Simulation summary

GGA-PBEsol predicts that Re substituting for Sn in L12 Pt3Sn (Pm-3m) (1 in 8) (remark: doubtful) has a net spin moment of the cell of 1.925 μB.
GGA-PBEsol gives Br substituting for Se in a sheet of PtTa2S4Se2 (1 in 10) a density of states within about 0.4 eV of the Fermi level of 0.155 states/eV per atom.
vdW-DF3-opt1 gives neutral S_i in Mg2Pb5S7 (C2/m) (vs. pure elements, 42 atoms/cell) (remark: doubtful: it includes the strain energy of another functional's geometry) a defect formation energy of 1.26 eV.
GGA-PBEsol predicts that a Ru3GeSi2(110) slab (P4/mmm) (4.2 Å thick film) has a density of states within about 0.2 eV of the Fermi level of 0.847 states/eV per atom.
GAM predicts that Si_Cu in Cu2SnTe3 (Cm) (1 out of 10) has a density of states within about 0.4 eV of the Fermi level of 0.367 states/eV per atom.
GGA-PBEsol gives Ti_Zr (site 3 of 3) in HfZr5P6 (C2/m) (1 out of 15) a density of states within about 0.4 eV of the Fermi level of 0.510 states/eV per atom.
HSE gives BaEu3Ti4O10 (I4/mmm) a calculated band gap of 0.00 eV.
vdW-DF2 gives a HfMoGe(100) slab (Pnma) (13.9 Å thick film) a density of states within about 0.2 eV of the Fermi level of 0.544 states/eV per atom.
HSE gives H_O (site 1 of 4) in barium orthotitanate (P2_1/c) (1 out of 16) a lattice constant a of 6.180 Å, a lattice constant b of 7.690 Å, a lattice constant c of 11.82 Å, a mean distance from the doped site to its nearest neighbour of 1.917 Å and a change in volume per atom of 0.420 %.
r²SCAN predicts that neutral Vac_Fe in NaFeGe2O6 pyroxene (vs. pure elements, 40 atoms/cell) (remark: not the ground state) has a defect formation energy of 7.22 eV.
optB88-vdW gives Ca3Cd4 (Immm) an energy of formation of -0.39 eV per atom.
vdW-DF2 gives W_Mo in double perovskite Ba2YMoO6 (1 out of 4) a density of states within about 0.4 eV of the Fermi level of 0.388 states/eV per atom.
HSE12s predicts that a Pt2AuZn6(010) slab (C2/m) (7.6 Å thick film) has a work function of 4.36 eV.
GLLB-SC predicts that BeZn2TeSe2 (Cm) has a mean electron mass of 0.15 electron masses.
HSEsol predicts that an atomically thin sheet of HfZr2S6 (P-31m) (2-layer stack) has a calculated smallest direct gap of 2.325 eV.
GGA-PBEsol predicts that UCuAs2 (P4/nmm) has a lattice constant a of 3.902 Å and a lattice constant c of 9.349 Å.
PET-OMAD-S (machine-learned potential) predicts that Sc2CuSe (Cmcm) has a bulk modulus of 87 GPa.
mBJ gives strontium yttrium oxide (Cmcm) (remark: doubtful) a hole mass (harmonic mean over directions) of 1.843 m_e.
GGA-PBEsol predicts that MgTiNi2Sb2 (I-42d) has a shear modulus (Hill average) of 70.07 GPa, a Young's modulus (Hill average) of 175.2 GPa, an elastic constant C11 of 208.9 GPa and an elastic constant C12 of 72.82 GPa.
HSE predicts that a vanadium digermanide(11-20) slab (P6_222) (6.3 Å thick film) has a calculated band gap of 0.00 eV.
r²SCAN gives K_Sr in SrLaAuSTe2 (Cmcm) (1 out of 6) (remark: doubtful: the cells may differ in a second way, such as a distortion that only some of them made, so their differences needn't come from the stated change) a lattice constant a of 4.523 Å, a lattice constant b of 14.73 Å, a lattice constant c of 10.89 Å, a mean distance from the doped site to its 9 nearest neighbours of 3.518 Å and a change in volume per atom of 2.748 %.
N12 gives MgAgCl3 (P-31m) (remark: doubtful) a hole mass (harmonic mean over directions) of 1.820 m_e.
GGA-PBEsol predicts that a (110) film of BaPdTe (about 11 Å thick (on the ordered crystal's own axes), with Ca for the outermost Ba) has an ionization potential of 4.08 eV.
HSE gives a neutral Pt vacancy (next to 6 Ag and 6 Pt) in Pt7Ag5 (C2/m) (36-atom cell) a density of states within about 0.4 eV of the Fermi level of 0.468 states/eV per atom.